crystal & symmetry & case & theory & remark & result \\
\hline
YHfN2 & R-3m & (10-14) surface & r2SCAN & on (10−14), N next to Y, H to N and Y & r2SCAN activation energy for dissociation of adsorbed NH$_3$ 0.59 eV; r2SCAN transition-state energy for NH$_3$ dissociation -0.19 eV \\
HoNi4Zn & F-43m & (111) surface & r2SCAN & on the Ni side of (111), nearest to Ni & r2SCAN activation energy for dissociation of adsorbed NH$_3$ 0.78 eV; r2SCAN transition-state energy for NH$_3$ dissociation -0.25 eV; r2SCAN energy of NH$_3$ fragments coadsorbed on neighboring sites -1.67 eV \\
CaCoSi$_2$ & Cmcm, orthorhombic & (010) face & r2SCAN & on the first side of (010), N next to Ca, H to Ca and Si & r2SCAN activation energy for dissociation of adsorbed NH$_3$ 0.69 eV; r2SCAN transition-state energy for NH$_3$ dissociation -0.13 eV \\
SrZr$_4$CN$_4$ & R$\bar{3}$m, rhombohedral & (10$\bar{1}$10) face & r2SCAN & on (1 0 −1 10), N next to Sr, H to N and Sr & r2SCAN activation energy for dissociation of adsorbed NH$_3$ 0.29 eV; r2SCAN transition-state energy for NH$_3$ dissociation -0.5 eV \\
BeAl$_4$As$_4$Te & Imm2, orthorhombic & (100) face & r2SCAN & on (100), N next to Al, H to As & r2SCAN activation energy for dissociation of adsorbed NH$_3$ 1.00 eV; r2SCAN transition-state energy for NH$_3$ dissociation -0.68 eV; r2SCAN energy of NH$_3$ fragments coadsorbed on neighboring sites -0.99 eV \\
orthorhombic YTiO$_3$ & - & (100) face & r2SCAN & on (100), N next to Ti and Y, H to O and Y & r2SCAN activation energy for dissociation of adsorbed NH$_3$ 0.41 eV \\
Ca$_6$PbSiO$_2$ & Fm$\bar{3}$m, cubic & (110) face & r2SCAN & on (110), N next to Ca, H to Ca and O & r2SCAN activation energy for dissociation of adsorbed NH$_3$ 0.37 eV; r2SCAN transition-state energy for NH$_3$ dissociation -0.41 eV \\
Ba$_3$Al$_{12}$S$_{20}$ & P2$_1$, monoclinic & (100) face & r2SCAN & on (100), N next to Al, H to S & r2SCAN activation energy for dissociation of adsorbed NH$_3$ 1.06 eV; r2SCAN energy of NH$_3$ fragments coadsorbed on neighboring sites -0.66 eV; r2SCAN transition-state energy for NH$_3$ dissociation -0.59 eV \\
SrThCu2Ge2N2 & P4mm & (111) surface & r2SCAN & on the second side of (111), nearest to N and Th & r2SCAN activation energy for dissociation of adsorbed NH$_3$ 0.79 eV; r2SCAN transition-state energy for NH$_3$ dissociation -0.24 eV; r2SCAN energy of NH$_3$ fragments coadsorbed on neighboring sites -0.51 eV \\
Hf$_3$Ni$_3$Sb$_4$ & I$\bar{4}$3d, cubic & (110) face & r2SCAN & on (110), N next to Hf, H to Hf and Ni & r2SCAN activation energy for dissociation of adsorbed NH$_3$ 0.96 eV; r2SCAN transition-state energy for NH$_3$ dissociation -0.57 eV; r2SCAN energy of NH$_3$ fragments coadsorbed on neighboring sites -1.62 eV \\
Sr5CuIn2 & Ima2 & (211) surface & r2SCAN & on the first side of (211), N next to Sr, H to Cu and Sr & r2SCAN activation energy for dissociation of adsorbed NH$_3$ 0.73 eV; r2SCAN transition-state energy for NH$_3$ dissociation -0.03 eV; r2SCAN energy of NH$_3$ fragments coadsorbed on neighboring sites -1.96 eV \\
ThGeO & Cmcm & (021) surface & r2SCAN & on (021), N next to Th, H to Ge and Th & r2SCAN activation energy for dissociation of adsorbed NH$_3$ 0.99 eV; r2SCAN transition-state energy for NH$_3$ dissociation -0.06 eV; r2SCAN energy of NH$_3$ fragments coadsorbed on neighboring sites -0.52 eV \\
YNi$_4$Ge & Cmmm, orthorhombic & (010) face & r2SCAN & on the Ni side of (010), next to Ni & r2SCAN activation energy for dissociation of adsorbed NH$_3$ 0.83 eV; r2SCAN transition-state energy for NH$_3$ dissociation -0.08 eV; r2SCAN energy of NH$_3$ fragments coadsorbed on neighboring sites -1.13 eV \\
Sm$_3$Ni$_3$Sb$_4$ & I$\bar{4}$3d, cubic & (110) face & r2SCAN & on (110), nearest to Ni & r2SCAN activation energy for dissociation of adsorbed NH$_3$ 1.09 eV; r2SCAN transition-state energy for NH$_3$ dissociation 0 eV \\
Y$_4$SiTe$_3$ & P2/c, monoclinic & (121) face & r2SCAN & on (121), N next to Y, H to Si and Y & r2SCAN activation energy for dissociation of adsorbed NH$_3$ 1.02 eV; r2SCAN transition-state energy for NH$_3$ dissociation -0.05 eV; r2SCAN energy of NH$_3$ fragments coadsorbed on neighboring sites -0.77 eV \\
NiAs-type TiAs & - & (10$\bar{1}$0) face & r2SCAN & on (10−10), N next to Ti, H to As and Ti & r2SCAN activation energy for dissociation of adsorbed NH$_3$ 0.90 eV; r2SCAN transition-state energy for NH$_3$ dissociation -0.28 eV \\
Y$_4$NiTe$_3$ & P2/c, monoclinic & (121) face & r2SCAN & on (121), N next to Y, H to Ni and Y & r2SCAN activation energy for dissociation of adsorbed NH$_3$ 0.69 eV; r2SCAN transition-state energy for NH$_3$ dissociation -0.41 eV; r2SCAN energy of NH$_3$ fragments coadsorbed on neighboring sites -1.71 eV \\
Ga$_8$Al$_7$Ge$_2$SiAs$_{14}$ & Fmm2, orthorhombic & (111) face & r2SCAN & on the GaAl3As4 side of (111), N next to Al, H to As & r2SCAN activation energy for dissociation of adsorbed NH$_3$ 1.25 eV; r2SCAN energy of NH$_3$ fragments coadsorbed on neighboring sites -0.54 eV; r2SCAN transition-state energy for NH$_3$ dissociation -0.4 eV \\
Sm$_2$HfN$_3$ & C2/m, monoclinic & (131) face & r2SCAN & on (131), N next to Sm, H to N and Sm & r2SCAN activation energy for dissociation of adsorbed NH$_3$ 0.43 eV; r2SCAN transition-state energy for NH$_3$ dissociation -0.31 eV \\
W2Mn4Si5 & Ibam & (011) surface & r2SCAN & on (011), N next to W, H to Mn and Si & r2SCAN activation energy for dissociation of adsorbed NH$_3$ 1.40 eV; r2SCAN transition-state energy for NH$_3$ dissociation -0.07 eV \\
Sc$_2$CO & I4$_1$/amd, tetragonal & (100) face & r2SCAN & on (100), N next to Sc, H to C and Sc & r2SCAN activation energy for dissociation of adsorbed NH$_3$ 0.55 eV; r2SCAN transition-state energy for NH$_3$ dissociation -0.2 eV \\
LaCoGe2 & Cmcm & (131) surface & r2SCAN & on (131), nearest to Co & r2SCAN activation energy for dissociation of adsorbed NH$_3$ 0.74 eV; r2SCAN transition-state energy for NH$_3$ dissociation -0.1 eV; r2SCAN energy of NH$_3$ fragments coadsorbed on neighboring sites -1.26 eV \\
Y$_5$GaSiS$_3$ & Cm, monoclinic & (010) face & r2SCAN & on (010), N next to Y, H to Ga and Y & r2SCAN activation energy for dissociation of adsorbed NH$_3$ 0.98 eV; r2SCAN transition-state energy for NH$_3$ dissociation -0.01 eV \\
Ca3Ag3Zn8 & Immm & (123) surface & r2SCAN & on (123), next to Ca and Zn & r2SCAN activation energy for dissociation of adsorbed NH$_3$ 1.41 eV; r2SCAN activation energy for NH$_3$ dissociation from the gas phase 0.50 eV; r2SCAN transition-state energy for NH$_3$ dissociation 0.5 eV \\